Formula & Symmetry & System & Functional & Remark & Result \\
\hline
outward diffusion of O at the Co/Si-terminated CoSi(100) surface & - & 1.3 O atoms/nm², from its most stable site up to 2.15 Å deep to that on the surface & rev-vdW-DF2 + harmonic transition-state theory & not checked against measurements & common logarithm of the first-order rate constant (s⁻¹) at 200 °C 9.3; common logarithm of the first-order rate constant (s⁻¹) at 300 °C 10.0; common logarithm of the first-order rate constant (s⁻¹) at 400 °C 10.4 \\
reaction Ru(dmpd)* + H* → Ru* + Hdmpd* on Ru(10-11) & - & Hdmpd: 2,4-dimethyl-1,3-pentadiene, dmpd: 2,4-dimethylpentadienyl & harmonic transition-state theory on RPBE//rev-vdW-DF2 & close to its periodic image, so may depend on the cell's size; the saddle is only one stage's, and another may be higher; DFT didn't follow the whole path; an earlier saddle may be higher & 200 °C forward rate constant per site at unit coverages, log10(k/s⁻¹) -3.2; 300 °C forward rate constant per site at unit coverages, log10(k/s⁻¹) -0.3; 400 °C forward rate constant per site at unit coverages, log10(k/s⁻¹) 1.7; base-10 logarithm of the per-site reverse rate constant in s⁻¹ at 300 °C and unit coverages 3.2 \\
the gas-phase dissociation AlMe2(OEt) → AlMe2 + OEt & - & - & ωB97M-V//ωB97X-D3(BJ) & not checked against measurements; a structure keeps a stray imaginary mode & ΔE$_{diss}$(0 K) 5.02 eV \\
unsupported 8-cation-layer (011) slab cleaved from ferroelectric o-ZrO$_{2}$ (Pca21) & - & bulk P ∥ c, 1 × [substitutional N_O on the +P face, H⁺(ads) on the −P face] per 38 Å² cell & r2SCAN+rVV10 & not checked against measurements & ⟨d$_{M}$–O⟩ for μ_2-O at the negative polar surface 2.07 Å; mean QTAIM charge of O coordinated by 2 cations at the negative-polarization surface -1.31 e; ⟨d$_{M}$–O⟩ for μ_3-O at the negative polar surface 2.13 Å; mean QTAIM charge of O coordinated by 3 cations at the negative-polarization surface -1.32 e; average M–OH distance for OH bridging 2 metal centers on the P− side 2.22 Å; average QTAIM charge of OH with 2 cation neighbors at the surface with negative polarization charge -0.72 e \\
wurtzite AlN & P63mc & interstitial Si, charge +2, no free-carrier scattering, 1e20 defects/cm³, averaged over directions & r2SCAN + T-matrix and Boltzmann transport & this method missed its lab check on dopants that give free carriers; the defect's scattering is probably a little low; rough, as a distortion around the defect is nearly unstable & lattice thermal conductivity κ$_{L}$ at 200 K 155 W/mK; lattice thermal conductivity κ$_{L}$ at 400 K 96.1 W/mK; lattice thermal conductivity κ$_{L}$ at 600 K 71.6 W/mK \\
scission of SiClI* into SiI* and Cl* on the (011) face of IrSi terminated by Si (axes b < a < c) & - & - & r2SCAN+rVV10//rev-vdW-DF2 & not checked against measurements; an adsorbate has partly split & reaction energy at infinite separation of the adsorbed species 0.08 eV \\
amorphous-phase InGaZnO$_{4}$ & - & In atom (bonded to 5 O; 3.97 Å from the defect) at an O vacancy holding one H (charge -1; as H on metal; the missing O was bonded to 1 In, 1 Ga and 1 Zn; nearest metals In at 1.9 Å, Ga at 2.1 Å, Zn at 2.1 Å, Ga at 2.8 Å and Ga at 3.2 Å) & LAK on r2SCAN geometries & such values missed their lab check, which had only other elements; a learned potential made the glass; it may ionize in a larger cell; metals trap two of the electrons, and in HSE06 such forms are almost never as stable as charge +1 & ¹¹⁵In quadrupolar coupling constant C_Q 267 MHz \\
amorphous In-Ga-O with In:Ga = 1:2 & - & O atom (bonded to 3 Ga; 3.21 Å from the defect) at interstitial H (charge +1; as a hydroxyl; nearest metals Ga at 2.4 Å, Ga at 2.4 Å, Ga at 2.7 Å, Ga at 2.8 Å and Ga at 3.0 Å) & DFT-r2SCAN & such values missed their lab check; a learned potential made the glass; includes a lasting rearrangement of the glass & NQCC C_Q for ¹⁷O 3.83 MHz; η$_{Q}$ 0.58 \\